Calculated properties

Formula & Space group & System & Functional & Remark & Activation energy for Al-vacancy-mediated diffusion at equilibrium under Ru-rich conditions, referenced to the most stable site [eV] & Al-rich equilibrium activation enthalpy of diffusion via V_Al, with its most stable site as the zero of energy [eV] \\
\hline
RuAl & Pm-3m, cubic & solute Pd atoms, rich limits from the elemental reference phases or the onset of spontaneous vacancy formation, neglecting secondary compound phases & RPBE on r²SCAN geometries & the same calculation in r2SCAN missed its lab check; this route is in doubt & 6.62 & 10.42 \\